crystal	space group	system	method	result
normal spinel magnesium aluminate	-	-	GLLB-SC	theoretical minimum direct band gap 8.931 eV
Ga2Y	P6/mmm	+2.4% (0001) biaxial strain	PBE	density of electronic states g(E) within roughly 0.2 eV on either side of the Fermi level 0.491 states/eV per atom; average v_F 5.873 10⁵ m/s
Cd2MgS3	P3m1	-	PBEsol	density 3.976 g/cc; mean nearest-neighbor separation 2.484 Å; a-axis lattice constant 4.086 Å; unit-cell parameter c 9.974 Å; ⟨d⟩ from the Mg site to its 4 NNs 2.462 Å
CsCl-type MoTa	-	cell parameters taken from WMo	PBEsol	mean nearest-neighbor separation 2.723 Å; ⟨d⟩ from the Ta site to its 8 NNs 2.723 Å